Calculations on the (10-10) surface of La3Pt2NiSn3 (space group P-62m) (19.7 Å film) with r2SCAN meta-GGA yield a surface energy γ of 1.1 J/m².

Calculations on PbSe₅Sr₄ (space group #87) with DFT (PBEsol) yield a K0 of 47 GPa.

With r2SCAN meta-GGA, we obtain for the (101) Fe₄Rh₅Zn surface (space group #123) (11.6 Å slab) a calculated band gap Eg of 0.0 eV.

With r2SCAN meta-GGA, we obtain for a neutral Mg monovacancy (site 1 of 3) in Cd₃Mg₃Se₄Te₂ (space group #1) (supercell size: 24 atoms) an average outward movement of the atoms coordinating the defect site of -0.099 Å and a maximum atomic displacement in the host lattice of 0.235 Å.

Calculations on a (100)-oriented film of Co₃Ga (about 7 Å thick, with tin in place of the outermost gallium) with HSE06 hybrid DFT yield a DOS near EF (about ±0.2 eV) of 0.236 states/eV per atom, a spin polarization near the Fermi level of -13.84 % and a maximum local spin moment of 1.890 Bohr magnetons.

Calculations on Hg substituting for Zn in LaPdZn (space group Pnma) (1 in 8) with HSE06 hybrid DFT (remark: doubtful: it relaxed to a cell whose proportions differ from the given one's by over 8%) yield a DOS near EF (about ±0.4 eV) of 0.497 states/eV per atom.

With r2SCAN meta-GGA, we obtain for a Se dopant on an As site (site 3 of 3) in As₃In₈P₄Sb (space group #156) (substitution level 1/9) a substitution energy E_sub of 0.2 eV.

Calculations on a neutral Co-on-Ru antisite in CoMoRuTi₃ (space group #99) (supercell size: 24 atoms) with WC yield a DOS near EF (about ±0.4 eV) of 0.832 states/eV per atom.

Calculations on AgCo₂Ir (space group #166) with DFT (PBEsol) yield a magnetic moment of 0.8 Bohr magnetons per atom.

Calculations on a neutral Ru-on-Cu antisite in NbRu2Cu (space group P4/mmm) (32-atom cell, from the pure elements) with PET-OMat-S (machine-learned potential) yield a ΔEf of -0.2 eV.

Calculations on the (100) IrTi₄Zr surface (space group #12) (16.1 Å slab) with HSE06 hybrid DFT yield a DOS near EF (about ±0.2 eV) of 0.511 states/eV per atom.

Calculations on a neutral Co monovacancy in AlCo₂Hf₂Pt₂Zn (space group #115) (pure-element reservoirs, 32-atom supercell) with r2SCAN meta-GGA yield a ΔEf of 0.3 eV.

With PET-OMat-S (machine-learned potential), we obtain for Pt₂Sc₃Sn₃ (space group #189) an atomic volume of 21 Å³ per atom.

Calculations on a neutral Se-on-S antisite (site 2 of 3) in Pb₇S₄Se₄Sn (space group #10) (pure-element reservoirs, 32-atom supercell) with revTPSS yield a ΔEf of -0.1 eV.

With HSE12, we obtain for the (100) Nb₆RhW surface (space group #139) (4.6 Å slab) an E_vac − EF of 4.4 eV.

With r2SCAN meta-GGA, we obtain for Pb₄SeTe₃ (space group #65) an atomic volume of 34 Å³ per atom.

Calculations on Ta₃W₅ (space group #229) with r2SCAN meta-GGA yield a DOS near EF (about ±0.4 eV) of 0.540 states/eV per atom.

With r2SCAN meta-GGA, we obtain for a neutral Al monovacancy (next to 11 Al and 1 Pt) in Al₈Pt (space group #139) (supercell size: 27 atoms) a DOS near EF (about ±0.4 eV) of 0.385 states/eV per atom.

Calculations on Fe₅Ni₂PdPt₂ (space group #123) with DFT (PBEsol) yield a magnetic moment of 1.6 Bohr magnetons per atom.

With DFT (PBEsol), we obtain for the (001) Ag₅Pd₂ surface (space group #15) (3.7 Å slab) an E_vac − EF of 4.4 eV.

With r2SCAN meta-GGA, we obtain for a Cu dopant on a Cd site in CdNaSb (space group #129) (substitution level 1/8) a substitution energy E_sub of 0.7 eV.

With DFT-LDA, we obtain for hexagonal Na₃P an E_f of -0.4 eV/atom. As measured, it has a formation enthalpy of -32 kcal/mol (Na3As type).

With HSE06 hybrid DFT, we obtain for the (100) AlO₈ScTa₂ surface (space group #65) (9.7 Å slab) a calculated minimum vertical band gap of 1.585 eV.

Calculations on a Ni dopant on a Pt site in Cu3Au-type MnPt₃ (substitution level 1/24) with HSE06 hybrid DFT yield a substitution energy E_sub of -0.1 eV.

With r²SCAN+SOC, we obtain for a neutral vanadium monovacancy (site 3 of 5) in AuGa₃V₁₂ (space group #47) (pure-element reservoirs, 32-atom supercell) (remark: doubtful: it includes the strain energy of another functional's geometry) a ΔEf of 2.0 eV.

Calculations on an In dopant on a Ga site (4-fold site) in Ba₂CuGa₃Ge₄ (space group #21) (substitution level 1/9) with SevenNet-0 (machine-learned potential) yield a substitution energy E_sub of 0.2 eV.

With SOGGA, we obtain for a 2D sheet of PtS₆SnTa (space group #8) (1L) (remark: doubtful) an E_vac − EF of 5.2 eV.

Calculations on NbPdV₇ (space group #44) with MACE-MPA-0 (machine-learned potential) yield a K0 of 181 GPa.

Calculations on CuPtSn₂Zn₃ (space group #194) with DFT (PBEsol) yield a DOS near EF (about ±0.4 eV) of 0.267 states/eV per atom.

With MEAM (force field), we obtain for Cu₆Ni (space group #12) an atomic volume of 12 Å³ per atom.

With PET-MAD-S 1.6 (machine-learned potential), we obtain for a Se dopant on a S site (site 3 of 3) in Cd₃S₂Te (space group #43) (substitution level 1/8) a substitution energy E_sub of 0.1 eV.

Calculations on MnTe2S6 (space group C2/m) with rVV10 yield a maximum local spin moment of 2.753 Bohr magnetons.